DFT results

We ran DFT-LDA on InAlAsSb in P3m1 and found that its density of states within about 0.4 eV of the Fermi energy is 0.079 states/eV per atom. We ran PET-OMat-S (machine-learned potential) on TaNbN2 in Cmc21 and found that its lowest optical-branch frequency at the BZ center (negative for an imaginary mode) is 176.0 cm⁻¹. We ran DFT (PBEsol) on the (112̄0) surface of NaMoSO in R3m, #160 (4.6 Å film) and found that its density of states within about 0.2 eV of the Fermi energy is 0.467 states/eV per atom. When the point defect Al_Cu⁰ (site 1 of 2) in Cu₃Al₅ in Pmm2, #25 (32-atom cell, Cu-rich) is calculated with DFT (PBE), the E_f is 0.53 eV.